Simulation summary

AlGaN2 (#160) by hybrid DFT (HSE06) => net spin moment 0.00 μ_B/atom
Na3CuMo2O8 (C2/m) by DFT (r2SCAN) => net spin moment 0.00 μ_B/atom